The ligand transfer Cl* + CH3COOH → CH3COO* + HCl, which hands CH3COO to a top Hf atom (originally bonded to 4 O and 3 Cl) on chlorinated m-HfO2(-111), Cl areal density 9.2 × 10¹⁴ cm⁻² (1.31 nm² supercell) was studied in r²SCAN+rVV10 (remark: includes the strain of a crowded layer), where its Bader charge of the reacting Cl atom at the transition state equals -0.67 e and its Bader charge of the reacting H atom at the transition state equals 0.57 e.

the aqueous cleavage of the Si-Si bond of Si(OH)-Si under the dimer of a nine-atom cage cut from Si(100) and capped with H (a cluster model of silicon) by HF (3 further explicit waters, etchant at 1 mol/L, associative path) was studied in r²SCAN-D4/SMD//B3LYP-D4 (remark: this method missed its lab check), where its Gibbs energy barrier at 25 °C (largest rise from the reactants or any minimum reached first) equals 74.2 kJ/mol and its log10 of the Eyring rate per bond in s⁻¹ (25 °C, 1 mol/L of etchant) equals -0.2.

Within r2SCAN meta-GGA, an O atom (bonded to 2 In and 2 Ga; to 3 In and 1 Ga without the defect; 3.42 Å from the defect) at an O vacancy (charge 0; the missing O was bonded to 3 In and 1 Ga; nearest metals In at 1.7 Å, In at 2.0 Å, Ga at 2.2 Å, In at 2.7 Å and Ga at 3.3 Å) in amorphous In-Ga-O with In:Ga = 2:1 (remark: such values missed their lab check; a learned potential made the glass; includes a lasting rearrangement of the glass) is found to have a quadrupole coupling C_Q of ¹⁷O of -2.09 MHz and a field-gradient asymmetry η of 0.19.

Within r²SCAN+rVV10, the reaction MoOF4 → MoOF3* + F* at a full inhibitor layer of acetic acid (bound by AcOH → C2H3O2* + ½ H2; 7.4 per nm²) on bare W(110) surface (surface cell area 1.48 nm²) (remark: not checked against measurements; an unconfirmed saddle; its electronic state is in doubt; the adsorbed precursor is ionized, so this holds only at about one per cell; the inhibitors move aside, over an unknown barrier; the top may be a constrained point on the way into the layer) is found to have an activation barrier (from the adsorbed state) of 2.02 eV.

An O atom (neighbours Ga at 1.88 Å (which has 3 O), Zn at 2.05 Å (5 O), Zn at 2.10 Å (4 O), In at 2.17 Å (6 O); 2.9 Å from the defect) at an O vacancy (charge +1; the missing O was bonded to 1 In, 1 Ga and 2 Zn; nearest metals Ga at 1.6 Å, Zn at 2.1 Å, In at 2.3 Å, Zn at 2.7 Å and Ga at 3.4 Å) in a-InGaZnO4 obtained at a quenching rate of 270 K ps⁻¹ was studied in LAK on r²SCAN geometries (remark: a learned potential made the glass; the structure isn't a minimum in HSE06; this form is never the stable one in HSE06), where its net s spin on the atom (in its PAW sphere) equals 0.004 electrons and its net p spin on the atom (in its PAW sphere) equals 0.064 electrons.

Within r²SCAN+rVV10 on rescaled rev-vdW-DF2 geometries, one substitutional nickel atom on the molybdenum sublattice 4.6 Å beneath the Mo/Si-terminated (110) facet of tetragonal-phase MoSi2 (remark: the same calculation in rev-vdW-DF2 missed its lab check on pure metals) is found to have a substitution energy (Ni taken from ferromagnetic solid Ni, Mo returned to solid Mo) of 2.44 eV.

An As dopant on a Si site in beta-Si3N4 in No. 176 (spin state with total moment 1 μB for defect charge -4 and 0 μB for defect charge -5) was studied in r2SCAN meta-GGA (remark: it has rearranged away from the named sites; one charge is never the lowest (negative U); an unsure charge correction; such energies were too low in their lab check), where its vertical photoionization energy (electron release from charge -5) equals 1.05 eV and its vertical emission energy if radiative (hole capture at charge -5) equals 3.94 eV.

Within RPBE on r²SCAN geometries, an Au dopant on a Sc site in Al3Sc in No. 221 (remark: not checked against measurements) is found to have a solution energy (against bulk Au and bulk Sc) of 2.19 eV.

A Ce dopant on a Zr site in ZrO2 in No. 29 was studied in r²SCAN with HSE06 band edges (remark: less sure for a partly filled d or f shell; the host's gap may be too narrow; not checked against measurements), where its transition level above valence band (0/-1) equals 3.69 eV and its transition level below conduction band (0/-1) equals 1.81 eV.

a single Mo-for-Co substitution 2.1 Å under the mixed Al–Co termination of CoAl(110) was studied in RPBE on rescaled rev-vdW-DF2 geometries (remark: the same calculation in rev-vdW-DF2 missed its lab check on pure metals), where its substitution energy (Mo taken from solid Mo, Co returned to ferromagnetic solid Co) equals 1.65 eV and its segregation energy (from the like site 4.1 Å deep, negative if this site is favored) equals -0.56 eV.

Within LAK + Boltzmann transport with a constant relaxation time, La2Rh7 in No. 166 (crystal structure from r2SCAN) (remark: the same calculation in r2SCAN missed its lab check on Hall coefficients for a constant mean free path; so anisotropic that a polycrystal's value can lie far from the mean) is found to have an ordinary weak-field Hall coefficient at 295 K (negative if electron-like) (field along a) of -0.237 ×10⁻¹⁰ m³/C, an ordinary weak-field Hall coefficient at 295 K (negative if electron-like) (field along c) of 1.63 ×10⁻¹⁰ m³/C and an ordinary weak-field Hall coefficient at 295 K (negative if electron-like) (averaged over directions) of 0.384 ×10⁻¹⁰ m³/C.

An O atom (neighbours In at 2.01 Å (which has 5 O), In at 2.07 Å (5 O), In at 2.08 Å (6 O); 2.83 Å from the defect) at an O vacancy (charge 0; the missing O was bonded to 3 In; nearest metals In at 1.7 Å, In at 1.8 Å, In at 2.2 Å, In at 3.2 Å and Ga at 3.6 Å) in amorphous In-Ga-Zn oxide (In:Ga:Zn = 3:1:1) (1 eV broadening, energy scale calibrated to ZnO's measured peak) was studied in LAK with a full core hole on r²SCAN geometries (remark: such values missed their lab check; a learned potential made the glass), where its onset of the O K-edge absorption (where the cross-section reaches 0.25 Mb) equals 531.04 eV, its centroid of the O K-edge absorption (over 528 to 548 eV) equals 538.67 eV, its peak energy of the O K-edge absorption (1st of 3 peaks) equals 533.2 eV, its peak energy of the O K-edge absorption (2nd of 3 peaks) equals 535.6 eV and its peak energy of the O K-edge absorption (3rd of 3 peaks) equals 540.3 eV.

H2 adsorbed on a full inhibitor layer of methanesulfonic acid (bound by MeSO3H + OH* → CH3SO3* + H2O; 3.4 per nm²) on amorphous SiO2 surface bearing 4.1 OH groups per nm² (surface cell area 1.45 nm²) was studied in HSE06-D3(BJ)//r²SCAN+rVV10 (remark: r2SCAN+rVV10 missed its lab check on layers' densities and losses; one patch of a glass that a learned potential made; the slab has a lower form), where its molecular adsorption energy (negative if bound) equals -0.12 eV.

an isolated system of one neutral aluminum atom and one neutral tellurium atom (lowest state found, head-on (180° c.m. scattering), c.m. energies) was studied in scalar-relativistic CCSD(T) (remark: not checked against measurements), where its distance of closest approach (at 3000 eV) equals 0.3668 Å.

Within HSE06 on r²SCAN geometries, a Zn atom (bonded to 4 O; 3.19 Å from the defect) (the lower in coupling of 2 such) at an O vacancy holding two H (charge 0; as two H on metals; the missing O was bonded to 2 In and 1 Ga; nearest metals Ga at 1.8 Å, In at 2.1 Å, Zn at 3.0 Å, In at 3.2 Å and Zn at 3.4 Å) in amorphous multicomponent oxide with In, Ga and Zn cations in a mole ratio of 5:1:6 (remark: such values missed their lab check; a learned potential made the glass; includes a lasting rearrangement of the glass) is found to have a quadrupole coupling C_Q of ⁶⁷Zn of -23.9 MHz.

gaseous RhF2(NH2)⁺ (quartet, cation of: amidodifluororhodium) was studied in r²SCAN-D4//ωB97X-D3(BJ) (remark: the doublet is spin-contaminated, so the true gap may differ much; a ground state's spin is unsure), where its electronic energy of the doublet relative to the quartet equals 0.20 eV.